Relaxed structures from a DFT study of these cases:
- a Se vacancy with added 2 H near the interface of amorphous Al2O3 on monolayer WSe2
- a Se vacancy near the interface of amorphous Al2O3 on monolayer WSe2

They can include metastable forms and reference structures, such as a clean host or a free molecule. Learned potentials proposed many of the starting structures, and made any amorphous part.

A periodic cell (Al64H10O100Se31W16, charge +1, net moment 1 μB), relaxed in HSE06+D3(BJ):
221
Lattice="13.1978 0 0 0 11.4296 0 0 0 19.3007" pbc="T T T"
Se 11.257 1.036 1.52
Se 1.401 1.065 1.518
Se 7.973 1.065 1.549
Se 3.008 9.616 1.549
Se 12.916 9.591 1.504
Se 4.67 1.063 1.556
Se 2.994 3.908 1.579
Se 6.308 3.922 1.58
Se 9.612 3.929 1.621
Se 12.855 3.912 1.643
Se 1.344 6.742 1.594
Se 4.664 6.751 1.565
Se 7.985 6.768 1.589
Se 11.252 6.769 1.613
Se 6.321 9.63 1.554
Se 9.609 9.673 1.566
W 12.937 0.083 3.104
W 3.015 0.1 3.197
W 6.323 0.118 3.207
W 9.633 0.202 3.204
W 1.345 2.936 3.233
W 11.175 2.861 3.235
W 4.651 2.959 3.225
W 7.96 2.955 3.235
W 3.017 5.806 3.234
W 6.317 5.826 3.235
W 1.351 8.68 3.206
W 4.663 8.668 3.199
W 7.972 8.695 3.216
W 11.265 8.708 3.211
W 9.613 5.817 3.275
W 12.884 5.815 3.269
H 10.789 1.296 4.248
Se 1.31 1.018 4.838
Se 3.016 9.625 4.848
Se 6.304 9.645 4.838
Se 9.64 9.706 4.835
Se 12.889 9.695 4.839
Se 4.658 1.047 4.863
Se 7.973 1.068 4.886
Se 12.851 3.832 4.88
Se 2.994 3.895 4.887
Se 6.3 3.914 4.881
Se 9.597 3.864 4.917
Se 1.363 6.777 4.865
Se 4.667 6.776 4.873
Se 7.956 6.801 4.893
Se 11.255 6.815 4.908
H 1.238 7.399 7.03
H 1.576 10.953 7.016
H 9.273 6.239 7.373
O 12.137 0.572 7.69
O 1.307 10.494 7.817
O 1.248 2.249 7.95
H 7.025 8.055 7.911
O 6.691 8.981 7.856
O 9.396 10.295 7.899
O 9.405 1.628 8.041
O 9.242 5.495 7.972
O 1.12 7.582 7.981
Al 10.426 0.314 8.114
H 10.664 2.749 8.094
O 3.97 7.388 8.149
O 6.513 0.23 8.228
O 6.657 6.155 8.223
O 11.472 3.289 8.294
O 6.945 3.37 8.332
O 11.906 8.946 8.334
O 4.174 1.855 8.388
Al 12.833 2.111 8.448
O 11.877 5.98 8.379
Al 7.664 10.418 8.437
O 4.22 4.632 8.552
Al 5.003 8.808 8.554
O 4.035 10.254 8.6
Al 12.827 10.516 8.555
Al 5.245 3.229 8.725
Al 12.687 7.386 8.737
Al 10.678 4.875 8.923
Al 7.741 4.971 8.859
Al 4.947 0.33 8.95
Al 8.224 2.354 9.047
Al 5.122 6.218 8.951
Al 2.489 1.962 9.072
Al 2.477 7.276 9.075
Al 10.374 9.403 9.125
Al 2.265 10.252 9.365
O 9.186 3.777 9.569
O 11.155 10.977 9.657
O 2.098 5.775 9.864
O 5.606 7.964 9.928
O 2.537 0.438 10.022
O 9.582 8.16 9.958
O 0.531 10.056 10.004
O 12.926 1.718 10.2
Al 3.385 4.551 10.192
O 2.684 8.638 10.215
O 8.079 10.338 10.152
O 2.316 3.113 10.44
O 7.639 1.629 10.506
O 5.193 3.26 10.527
O 13.174 7.391 10.469
O 4.964 0.563 10.695
O 7.41 4.989 10.69
O 10.465 5.517 10.694
O 4.693 5.782 10.68
Al 0.819 5.917 11.142
Al 11.78 0.684 11.162
Al 8.376 8.908 11.241
Al 9.045 4.446 11.304
O 13.074 4.39 11.259
Al 8.418 0.2 11.431
Al 10.533 7.225 11.362
Al 13.033 9.169 11.381
Al 6.062 1.756 11.456
Al 0.728 2.716 11.529
O 10.075 0.929 11.625
Al 5.827 4.658 11.606
Al 5.566 7.622 11.59
Al 3.381 0.558 11.655
O 11.332 8.794 11.728
Al 2.825 8.622 12.01
O 8.928 7.407 12.075
O 6.733 8.865 12.12
O 10.268 3.453 12.166
Al 11.571 4.665 12.209
O 12.466 10.79 12.233
O 9.018 10.089 12.422
O 3.453 10.302 12.406
O 6.923 0.437 12.49
O 1.685 0.949 12.527
O 1.842 6.125 12.494
O 12.4 1.804 12.622
O 6.451 3.206 12.632
O 1.148 8.816 12.555
O 6.252 6.293 12.659
O 11.528 6.414 12.685
O 4.186 7.723 12.679
O 4.106 1.815 12.798
O 4.354 4.676 13.03
O 1.61 3.395 13.07
O 8.55 5.04 13.127
Al 10.7 9.954 13.081
Al 10.413 1.884 13.215
Al 7.906 6.67 13.203
Al 0.14 0.455 13.481
Al 2.452 5.029 13.724
O 8.574 2.143 13.765
O 12.055 4.223 13.847
Al 4.82 6.351 13.831
Al 7.009 9.499 13.766
Al 2.56 1.895 13.879
Al 5.023 3.106 13.89
Al 7.775 3.693 13.905
O 10.676 0.045 14.032
Al 7.352 0.935 14.097
Al 3.745 10.322 14.146
Al 11.645 7.013 14.316
Al 0.999 8.914 14.296
Al 0.314 3.487 14.394
O 7.682 7.935 14.407
O 10.808 8.631 14.38
O 5.367 9.863 14.66
O 0.309 10.489 14.699
O 7.722 10.787 14.744
O 0.762 1.793 14.845
O 6.375 4.239 14.847
O 3.39 6.105 14.843
O 3.15 0.397 14.864
O 5.979 1.728 14.894
O 3.491 3.129 14.94
O 2.693 9.047 14.852
O 10.816 2.27 14.972
O 1.239 4.841 15.048
O 0.044 7.589 14.956
Al 11.046 4.004 15.333
O 10.931 5.887 15.489
O 5.669 6.851 15.477
Al 10.477 0.599 15.715
O 9.229 4.124 15.887
Al 7.388 7.551 16.146
Al 10.388 8.883 16.122
O 12.641 3.546 16.246
O 8.77 1.138 16.341
Al 4.213 6.358 16.359
O 12.072 0.465 16.537
Al 6.442 4.64 16.549
O 9.236 7.64 16.537
Al 5.573 10.084 16.454
O 9.745 10.422 16.499
Al 0.018 10.517 16.53
Al 8.058 10.859 16.5
Al 3.035 0.47 16.634
Al 5.913 1.703 16.667
Al 0.116 1.789 16.65
Al 3.453 3.417 16.699
Al 0.725 4.755 16.724
Al 9.485 5.866 16.68
Al 2.845 8.907 16.669
Al 0.013 7.751 16.782
O 6.999 9.155 16.817
O 7.599 5.901 16.902
O 11.975 9.013 16.887
Al 8.789 2.754 16.964
O 4.673 4.725 16.995
O 1.163 9.118 17.007
O 3.881 10.335 16.973
O 6.426 0.092 17.065
O 1.335 0.439 17.06
O 4.167 1.808 17.136
O 6.983 3.037 17.221
O 1.869 3.571 17.349
O 3.578 7.557 17.352
O 0.217 6.214 17.471
O 10.067 2.774 18.146
O 10.298 5.404 18.162
H 11.675 2.277 18.344
H 10.248 3.725 18.336
H 11.192 5.743 18.253
O 12.665 2.109 18.394
H 13.046 2.824 18.921

A periodic cell (Al64H10O100Se31W16), relaxed in HSE06+D3(BJ):
221
Lattice="13.1978 0 0 0 11.4296 0 0 0 19.3007" pbc="T T T"
Se 1.093 1.012 1.544
Se 7.635 1.018 1.528
Se 12.589 9.528 1.533
Se 2.685 9.557 1.542
Se 6.003 9.574 1.541
Se 4.347 1.008 1.55
Se 10.96 0.988 1.568
Se 2.665 3.849 1.58
Se 5.973 3.873 1.564
Se 9.279 3.892 1.604
Se 1.016 6.677 1.6
Se 4.337 6.692 1.552
Se 7.666 6.717 1.577
Se 10.938 6.722 1.635
Se 9.304 9.62 1.572
Se 12.531 3.854 1.661
W 2.709 0.039 3.2
W 12.664 0.015 3.178
W 6 0.062 3.198
W 9.267 0.172 3.194
W 10.813 2.836 3.239
W 1.038 2.871 3.25
W 4.329 2.906 3.22
W 7.621 2.911 3.216
W 2.697 5.746 3.23
W 5.995 5.775 3.221
W 1.039 8.613 3.212
W 4.344 8.609 3.183
W 7.651 8.64 3.204
W 10.956 8.653 3.24
W 9.281 5.767 3.275
W 12.566 5.753 3.286
H 10.138 1.421 4.259
H 11.752 0.585 4.48
Se 2.713 9.556 4.844
Se 5.978 9.58 4.829
Se 9.3 9.671 4.827
Se 1.059 0.964 4.865
Se 4.348 0.993 4.86
Se 7.623 1.029 4.882
Se 2.684 3.844 4.894
Se 9.24 3.827 4.921
Se 12.516 3.762 4.886
Se 5.973 3.867 4.873
Se 1.054 6.71 4.875
Se 4.348 6.721 4.861
Se 7.626 6.753 4.889
Se 10.927 6.75 4.922
Se 12.607 9.596 4.871
H 1.302 7.39 7.048
H 1.626 11.064 7.08
H 9.433 6.219 7.452
O 12.215 0.569 7.689
H 7.338 8.466 7.793
O 6.864 9.31 7.839
O 9.61 10.262 7.819
O 1.384 10.502 7.821
O 1.292 2.214 7.933
O 9.349 5.409 7.952
O 1.223 7.562 8.001
O 4.114 7.466 8.129
Al 10.529 0.379 8.163
O 9.008 1.125 8.244
O 6.759 6.093 8.154
O 6.518 0.42 8.315
O 6.964 3.361 8.336
O 4.182 1.902 8.406
O 11.554 3.22 8.37
O 11.92 5.992 8.367
O 12.036 8.945 8.358
Al 7.928 10.852 8.4
Al 12.863 2.154 8.461
O 4.287 4.694 8.54
Al 5.208 8.894 8.517
O 4.127 10.27 8.614
Al 12.909 10.537 8.581
Al 5.271 3.261 8.718
Al 12.77 7.366 8.746
Al 10.813 4.723 8.847
Al 7.834 4.932 8.829
Al 5.256 6.266 8.906
Al 4.955 0.383 8.988
Al 2.507 1.982 9.081
Al 8.153 2.315 9.127
Al 2.624 7.291 9.057
Al 10.478 9.409 9.08
Al 2.349 10.251 9.366
O 9.204 3.684 9.554
O 11.265 10.994 9.682
O 5.813 7.971 9.844
O 2.21 5.812 9.885
O 9.662 8.176 9.91
O 2.604 0.447 10.018
O 0.623 10.056 10.025
O 8.255 10.446 10.132
O 13.044 1.702 10.235
Al 3.498 4.572 10.201
O 2.779 8.643 10.212
O 2.368 3.15 10.434
O 5.175 3.336 10.537
O 0.021 7.389 10.489
O 4.994 0.585 10.731
O 7.628 1.699 10.657
O 7.485 4.985 10.673
O 10.532 5.472 10.674
O 4.808 5.866 10.658
Al 0.904 5.935 11.138
Al 8.428 8.924 11.143
Al 11.858 0.686 11.17
Al 9.12 4.407 11.256
O 13.15 4.415 11.273
Al 10.586 7.215 11.307
Al 13.081 9.174 11.383
Al 8.451 0.244 11.464
Al 0.799 2.755 11.501
Al 5.641 7.613 11.515
Al 6.035 1.763 11.552
Al 5.91 4.699 11.59
Al 3.415 0.565 11.661
O 10.135 0.888 11.662
O 11.36 8.816 11.721
O 8.975 7.416 12
Al 2.89 8.637 12.002
O 6.795 8.877 12.032
O 10.327 3.435 12.17
Al 11.616 4.678 12.182
O 12.536 10.791 12.25
O 3.503 10.318 12.402
O 1.766 0.962 12.542
O 1.905 6.156 12.505
O 1.211 8.826 12.548
O 8.971 10.049 12.501
O 6.952 0.388 12.561
O 6.49 3.238 12.643
O 6.325 6.31 12.646
O 4.269 7.747 12.633
O 12.45 1.801 12.651
O 11.563 6.428 12.669
O 4.203 1.84 12.795
O 4.408 4.718 13.023
O 1.688 3.409 13.062
O 8.622 5.061 13.121
Al 10.728 9.959 13.079
Al 10.484 1.882 13.224
Al 7.982 6.7 13.164
Al 0.22 0.464 13.476
Al 7.257 9.608 13.611
Al 2.53 5.057 13.717
O 8.623 2.158 13.776
O 12.116 4.239 13.833
Al 4.887 6.415 13.803
Al 2.636 1.919 13.881
Al 5.091 3.166 13.908
Al 7.835 3.718 13.88
O 10.708 0.039 14.048
Al 7.405 0.958 14.143
Al 3.846 10.344 14.13
Al 11.708 7.03 14.295
Al 1.082 8.933 14.285
Al 0.382 3.506 14.37
O 7.782 7.989 14.352
O 10.876 8.649 14.38
O 5.476 9.924 14.613
O 0.398 10.509 14.7
O 0.84 1.82 14.848
O 6.449 4.265 14.848
O 3.464 6.144 14.833
O 2.781 9.067 14.835
O 7.82 10.828 14.789
O 3.231 0.423 14.854
O 6.038 1.768 14.92
O 3.56 3.16 14.942
O 0.114 7.61 14.939
O 10.879 2.28 14.981
O 1.309 4.857 15.036
Al 11.115 4.021 15.323
O 5.744 6.905 15.444
O 11.008 5.907 15.482
Al 10.542 0.608 15.727
O 9.315 4.146 15.908
Al 7.464 7.601 16.087
Al 10.469 8.907 16.12
O 12.71 3.565 16.244
Al 4.302 6.394 16.338
O 8.859 1.159 16.392
Al 5.673 10.12 16.386
O 12.15 0.476 16.527
Al 6.527 4.665 16.545
O 9.313 7.668 16.519
O 9.829 10.438 16.536
Al 0.104 10.535 16.522
Al 8.14 10.873 16.535
Al 3.118 0.491 16.622
Al 0.18 1.808 16.643
Al 2.937 8.931 16.649
Al 5.987 1.732 16.69
Al 3.528 3.451 16.701
Al 0.796 4.777 16.709
Al 9.555 5.896 16.666
Al 0.095 7.771 16.76
O 7.08 9.183 16.815
O 7.67 5.944 16.867
O 12.061 9.033 16.88
O 3.975 10.359 16.945
Al 8.873 2.783 16.985
O 4.756 4.759 16.983
O 1.251 9.135 16.99
O 6.501 0.12 17.076
O 1.415 0.465 17.06
O 4.236 1.839 17.144
O 7.062 3.069 17.237
O 3.654 7.576 17.343
O 1.948 3.614 17.353
O 0.289 6.236 17.456
O 10.138 2.818 18.185
O 10.36 5.442 18.161
H 11.258 5.773 18.24
H 11.708 2.297 18.336
O 12.698 2.111 18.39
H 10.32 3.772 18.357
H 13.077 2.819 18.926

A periodic cell (Al64H10O100Se31W16, net moment 2 μB), relaxed in HSE06+D3(BJ):
221
Lattice="13.1978 0 0 0 11.4296 0 0 0 19.3007" pbc="T T T"
Se 11.188 0.928 1.501
Se 1.316 0.941 1.588
Se 4.6 0.944 1.593
Se 7.905 0.952 1.569
Se 2.95 3.793 1.615
Se 6.261 3.791 1.618
Se 9.547 3.8 1.644
Se 1.297 6.643 1.637
Se 4.61 6.629 1.598
Se 7.924 6.63 1.613
Se 2.944 9.504 1.591
Se 6.257 9.506 1.577
Se 9.555 9.501 1.559
Se 12.857 9.505 1.57
Se 12.848 3.815 1.658
Se 11.21 6.643 1.653
W 9.589 -0.001 3.182
W 12.807 0.006 3.182
W 11.193 2.767 3.227
W 4.604 8.546 3.229
W 7.917 8.56 3.23
W 11.204 8.579 3.24
W 2.954 11.409 3.243
W 6.265 11.421 3.226
W 1.306 2.832 3.272
W 4.601 2.84 3.263
W 7.913 2.828 3.269
W 2.968 5.691 3.272
W 6.263 5.698 3.266
W 9.561 5.687 3.294
W 12.845 5.695 3.303
W 1.295 8.575 3.255
H 11.183 0.944 4.091
Se 1.246 0.91 4.88
Se 4.613 0.923 4.897
Se 7.959 0.91 4.887
Se 9.585 3.722 4.929
Se 12.816 3.721 4.922
Se 2.953 3.782 4.927
Se 6.257 3.786 4.914
Se 1.311 6.663 4.906
Se 4.62 6.656 4.906
Se 7.907 6.672 4.915
Se 11.199 6.685 4.929
Se 2.966 9.507 4.891
Se 6.254 9.52 4.853
Se 9.576 9.557 4.865
Se 12.812 9.582 4.885
H 1.228 7.387 7.018
H 1.577 10.969 6.986
H 9.283 6.219 7.314
O 12.154 0.609 7.685
O 1.322 10.533 7.807
H 7.06 8.115 7.898
O 6.717 9.037 7.865
O 9.416 10.334 7.888
O 1.259 2.3 7.951
O 9.256 5.524 7.973
O 1.125 7.612 7.966
Al 10.445 0.35 8.095
O 9.414 1.656 8.062
H 10.667 2.78 8.097
O 3.981 7.426 8.13
O 6.538 0.287 8.248
O 6.67 6.185 8.223
O 11.476 3.319 8.302
O 6.955 3.403 8.339
O 11.919 8.979 8.331
O 4.186 1.894 8.385
Al 12.843 2.149 8.436
O 11.898 6.004 8.394
Al 7.69 10.474 8.427
O 4.227 4.671 8.548
Al 5.019 8.846 8.528
Al 12.844 10.548 8.538
O 4.054 10.293 8.591
Al 5.254 3.269 8.716
Al 12.697 7.42 8.728
Al 4.961 0.371 8.942
Al 10.688 4.905 8.919
Al 7.753 5.002 8.853
Al 5.132 6.257 8.937
Al 2.501 2.002 9.062
Al 8.227 2.383 9.053
Al 2.488 7.314 9.05
Al 10.388 9.443 9.112
Al 2.279 10.291 9.347
O 9.193 3.808 9.572
O 11.171 11.013 9.648
O 2.108 5.819 9.854
O 5.608 7.997 9.906
O 2.55 0.476 10.009
O 9.605 8.198 9.95
O 0.544 10.091 9.993
O 8.118 10.38 10.147
O 12.936 1.756 10.193
Al 3.394 4.593 10.187
O 2.692 8.674 10.194
O 2.328 3.153 10.432
O 7.647 1.669 10.523
O 5.201 3.298 10.521
O 13.168 7.432 10.469
O 4.977 0.595 10.688
O 7.421 5.026 10.687
O 10.476 5.549 10.694
O 4.707 5.822 10.671
Al 0.825 5.957 11.129
Al 11.795 0.713 11.152
O 13.082 4.429 11.249
Al 8.389 8.933 11.219
Al 9.055 4.479 11.3
Al 8.422 0.238 11.433
Al 10.553 7.261 11.354
Al 13.04 9.214 11.377
Al 6.061 1.791 11.464
Al 0.737 2.757 11.515
Al 3.392 0.593 11.642
O 10.087 0.94 11.63
Al 5.838 4.693 11.598
Al 5.573 7.647 11.566
O 11.333 8.841 11.738
Al 2.836 8.664 11.989
O 8.941 7.434 12.056
O 6.746 8.888 12.083
O 10.281 3.481 12.156
Al 11.58 4.701 12.202
O 12.493 10.83 12.22
O 3.467 10.337 12.386
O 6.931 0.458 12.5
O 1.705 0.982 12.514
O 1.849 6.153 12.481
O 1.162 8.85 12.542
O 8.985 10.102 12.454
O 12.413 1.838 12.616
O 6.465 3.241 12.627
O 6.261 6.328 12.647
O 11.54 6.452 12.681
O 4.192 7.758 12.653
O 4.129 1.85 12.781
O 4.366 4.712 13.015
O 1.621 3.426 13.054
O 8.562 5.076 13.122
Al 10.691 9.981 13.093
Al 10.428 1.915 13.208
Al 7.915 6.707 13.188
Al 0.161 0.49 13.472
O 8.587 2.179 13.747
Al 2.461 5.059 13.71
Al 7.082 9.564 13.707
O 12.067 4.26 13.839
Al 4.823 6.399 13.812
Al 2.576 1.928 13.866
Al 5.041 3.145 13.883
Al 7.793 3.73 13.907
O 10.686 0.073 14.03
Al 7.373 0.972 14.105
Al 3.776 10.354 14.124
Al 11.654 7.047 14.316
Al 1.021 8.947 14.286
Al 0.323 3.514 14.383
O 7.708 7.983 14.38
O 10.812 8.662 14.387
O 5.407 9.912 14.62
O 0.332 10.523 14.683
O 7.754 10.828 14.747
O 3.175 0.43 14.843
O 0.79 1.825 14.832
O 6.382 4.271 14.838
O 3.394 6.141 14.823
O 2.721 9.079 14.828
O 5.997 1.766 14.89
O 3.508 3.16 14.922
O 0.056 7.625 14.94
O 10.83 2.305 14.956
O 1.257 4.861 15.036
Al 11.06 4.036 15.332
O 5.667 6.91 15.438
O 10.935 5.918 15.481
Al 10.504 0.641 15.715
O 9.234 4.151 15.872
Al 7.396 7.598 16.114
Al 10.409 8.917 16.135
O 12.651 3.579 16.231
O 8.782 1.176 16.319
Al 4.224 6.396 16.335
Al 5.604 10.122 16.414
O 12.11 0.512 16.516
Al 6.447 4.665 16.54
O 9.25 7.676 16.539
O 9.773 10.463 16.508
Al 0.048 10.56 16.517
Al 8.084 10.895 16.501
Al 3.064 0.498 16.615
Al 2.874 8.942 16.649
Al 5.934 1.735 16.665
Al 0.171 1.84 16.663
Al 3.461 3.437 16.681
Al 0.74 4.776 16.713
Al 9.475 5.897 16.66
O 7.588 5.946 16.844
Al 0.048 7.784 16.774
O 7.022 9.194 16.799
O 12.003 9.042 16.881
O 3.914 10.367 16.939
O 1.369 0.464 17.044
Al 8.806 2.786 16.964
O 4.673 4.757 16.97
O 1.192 9.16 16.974
O 6.447 0.125 17.051
O 4.188 1.839 17.12
O 6.998 3.073 17.215
O 1.854 3.528 17.296
O 3.608 7.596 17.334
O 0.341 6.262 17.445
O 10.108 2.759 18.111
O 10.189 5.358 18.145
H 11.701 2.265 18.341
O 12.693 2.118 18.389
H 10.266 3.7 18.356
H 10.64 5.955 18.741
H 13.053 2.803 18.973

A periodic cell (Al64H10O100Se31W16, charge -1, net moment 1 μB), relaxed in HSE06+D3(BJ):
221
Lattice="13.1978 0 0 0 11.4296 0 0 0 19.3007" pbc="T T T"
Se 1.172 0.85 1.587
Se 4.43 0.832 1.589
Se 7.708 0.844 1.57
Se 11.005 0.816 1.621
Se 2.809 3.695 1.606
Se 6.112 3.664 1.63
Se 1.126 6.541 1.646
Se 4.446 6.509 1.591
Se 7.763 6.484 1.613
Se 9.385 9.344 1.563
Se 2.762 9.392 1.589
Se 6.081 9.379 1.57
Se 12.672 9.416 1.608
Se 9.398 3.668 1.676
Se 12.706 3.727 1.678
Se 11.046 6.535 1.698
W 4.426 8.425 3.218
W 7.734 8.412 3.226
W 9.312 11.25 3.226
W 2.792 11.303 3.242
W 6.079 11.297 3.226
W 12.715 11.375 3.22
W 1.185 2.741 3.272
W 4.441 2.727 3.265
W 7.746 2.689 3.295
W 11.091 2.695 3.274
W 2.808 5.585 3.271
W 6.096 5.576 3.268
W 9.386 5.556 3.317
W 12.699 5.593 3.33
W 1.121 8.468 3.265
W 11.016 8.472 3.279
H 11.804 1.22 4.221
H 10.269 0.381 4.498
Se 6.064 9.378 4.848
Se 1.146 0.833 4.906
Se 4.443 0.808 4.899
Se 7.721 0.774 4.913
Se 2.813 3.686 4.936
Se 6.09 3.669 4.925
Se 4.454 6.545 4.905
Se 7.727 6.538 4.927
Se 1.164 6.565 4.923
Se 2.801 9.394 4.888
Se 9.345 9.383 4.892
Se 12.651 9.499 4.899
Se 9.432 3.59 4.953
Se 12.71 3.643 4.957
Se 11.03 6.564 4.953
H 1.267 7.373 7.038
H 1.605 11.036 7.023
H 9.395 6.22 7.382
O 12.2 0.618 7.679
H 7.321 8.569 7.749
O 6.838 9.402 7.847
O 9.584 10.33 7.803
O 1.364 10.538 7.812
O 1.262 2.29 7.933
O 9.318 5.455 7.95
O 1.185 7.598 7.983
Al 10.509 0.444 8.139
O 4.082 7.526 8.117
O 6.727 6.147 8.152
O 6.504 0.517 8.34
O 8.987 1.184 8.253
O 6.929 3.42 8.338
O 4.149 1.959 8.401
Al 12.835 2.205 8.449
O 11.508 3.252 8.378
O 11.899 6.023 8.382
O 12.003 8.992 8.355
Al 7.908 10.933 8.386
O 4.251 4.752 8.531
Al 5.182 8.952 8.498
O 4.108 10.332 8.61
Al 12.886 10.581 8.559
Al 5.236 3.32 8.702
Al 12.736 7.411 8.734
Al 10.775 4.763 8.841
Al 7.802 4.986 8.821
Al 5.221 6.322 8.89
Al 4.929 0.446 8.982
Al 2.588 7.345 9.037
Al 2.475 2.039 9.072
Al 8.109 2.364 9.122
Al 10.445 9.472 9.062
Al 2.323 10.308 9.35
O 9.166 3.735 9.552
O 11.237 11.051 9.668
O 5.78 8.028 9.828
O 2.182 5.869 9.879
O 9.638 8.24 9.902
O 2.574 0.502 10.008
O 0.594 10.113 10.012
O 8.23 10.508 10.121
O 13.017 1.756 10.228
Al 3.469 4.627 10.195
O 2.745 8.699 10.195
O 2.336 3.206 10.429
O 5.137 3.396 10.526
O 13.185 7.445 10.481
O 4.779 5.925 10.646
O 4.964 0.64 10.727
O 7.601 1.759 10.664
O 7.452 5.042 10.669
O 10.495 5.525 10.67
Al 0.869 5.989 11.125
Al 8.395 8.981 11.126
Al 11.83 0.736 11.155
Al 9.085 4.458 11.249
O 13.113 4.471 11.264
Al 10.552 7.27 11.299
Al 13.049 9.231 11.37
Al 8.423 0.3 11.456
Al 0.763 2.813 11.489
Al 5.606 7.661 11.495
Al 6.006 1.813 11.552
Al 5.877 4.752 11.579
Al 3.383 0.62 11.652
O 10.108 0.94 11.653
O 11.331 8.866 11.725
O 8.936 7.469 11.981
Al 2.858 8.697 11.983
O 6.76 8.929 12.014
O 10.296 3.489 12.162
Al 11.58 4.734 12.177
O 12.511 10.846 12.235
O 3.475 10.371 12.388
O 1.74 1.006 12.535
O 1.864 6.201 12.497
O 1.181 8.877 12.535
O 8.938 10.099 12.488
O 6.925 0.434 12.56
O 12.421 1.854 12.643
O 6.457 3.292 12.633
O 6.288 6.364 12.634
O 4.231 7.8 12.612
O 11.52 6.481 12.667
O 4.173 1.892 12.785
O 1.651 3.454 13.049
O 4.371 4.769 13.008
O 8.586 5.114 13.114
Al 7.946 6.752 13.148
Al 10.69 10.004 13.077
Al 10.454 1.936 13.211
Al 0.191 0.513 13.465
Al 7.221 9.662 13.591
Al 2.489 5.102 13.706
O 8.592 2.211 13.752
O 12.082 4.294 13.828
Al 4.843 6.471 13.784
Al 2.602 1.967 13.873
Al 5.059 3.216 13.897
Al 7.805 3.77 13.877
O 10.675 0.086 14.038
Al 7.389 1.005 14.145
Al 3.814 10.393 14.117
Al 11.666 7.078 14.295
O 7.751 8.042 14.334
Al 1.05 8.977 14.274
Al 0.343 3.547 14.362
O 10.832 8.697 14.381
O 5.445 9.975 14.595
O 0.367 10.554 14.683
O 3.204 0.471 14.842
O 0.816 1.865 14.837
O 6.406 4.31 14.836
O 3.42 6.194 14.816
O 2.751 9.114 14.819
O 7.793 10.865 14.776
O 6.013 1.814 14.91
O 3.53 3.207 14.928
O 0.074 7.659 14.924
O 10.845 2.33 14.964
O 1.279 4.89 15.028
Al 11.083 4.068 15.323
O 5.692 6.975 15.409
O 10.964 5.953 15.48
Al 10.516 0.662 15.716
O 9.271 4.186 15.886
Al 7.419 7.652 16.061
Al 10.435 8.954 16.126
O 12.674 3.609 16.234
O 8.807 1.208 16.341
Al 4.265 6.445 16.317
Al 5.64 10.164 16.372
O 12.13 0.53 16.502
Al 6.484 4.701 16.534
O 9.274 7.715 16.521
O 9.8 10.492 16.536
Al 0.077 10.586 16.508
Al 8.108 10.917 16.522
Al 3.091 0.535 16.612
Al 0.174 1.863 16.649
Al 9.495 5.937 16.647
Al 2.907 8.978 16.637
Al 5.959 1.774 16.68
Al 3.491 3.486 16.687
Al 0.765 4.811 16.704
O 7.609 5.998 16.812
Al 0.073 7.815 16.754
O 7.047 9.23 16.797
O 12.033 9.075 16.871
O 3.946 10.404 16.927
O 1.392 0.501 17.043
Al 8.84 2.822 16.97
O 4.711 4.805 16.962
O 1.222 9.187 16.966
O 6.47 0.161 17.06
O 4.21 1.882 17.129
O 7.029 3.114 17.225
O 1.894 3.597 17.315
O 3.639 7.632 17.328
O 0.362 6.297 17.434
O 10.137 2.792 18.128
O 10.179 5.394 18.147
H 11.695 2.281 18.334
O 12.688 2.115 18.385
H 10.288 3.736 18.367
H 10.576 5.996 18.776
H 13.05 2.796 18.97
